Calculated properties

PBEsol gives perovskite-type SrTiO₃ in which hafnium replaces 2 of the titanium atoms in 8 formula units (one quasi-random cell, stress-free, space group Cc) (remark: not checked against measurements; functionals give different space groups) an ω_min of the optical phonons at Γ (40-atom cell, nonanalytic term excluded) of 42 cm⁻¹ and a highest Γ-point optical phonon frequency (40-atom cell, without LO-TO splitting) of 844 cm⁻¹. PBEsol predicts that r-TiO₂ (rutile phase) ((110) film clamped to the lattice of RhO2, space group Cmm2) (remark: not checked against measurements) has an ω_min of the optical phonons at Γ (24-atom cell, nonanalytic term excluded) of 47 cm⁻¹ and a highest Γ-point optical phonon frequency (24-atom cell, without LO-TO splitting) of 826 cm⁻¹. PBEsol predicts that La/Al co-substituted Sr₃Ti₂O₇ (Ruddlesden-Popper phase, 2 La replacing Sr and 2 Al replacing Ti in 2 f.u.) (minimum-energy configuration among those examined, no residual stress, sp. gr. P21/m) (remark: not checked against measurements; its symmetry isn't settled; a negative frequency is imaginary) has an ω_min of the optical phonons at Γ (24-atom cell, nonanalytic term excluded) of -13 cm⁻¹ and a highest Γ-point optical phonon frequency (24-atom cell, without LO-TO splitting) of 793 cm⁻¹. PBEsol gives a (101)-oriented TiO₂/SiO₂ superlattice in the rutile structure (space group P21, fully relaxed cell, 1/1 cation-plane repeat) (remark: not checked against measurements) an ω_min of the optical phonons at Γ (24-atom cell, nonanalytic term excluded) of 117 cm⁻¹ and a highest Γ-point optical phonon frequency (24-atom cell, without LO-TO splitting) of 885 cm⁻¹.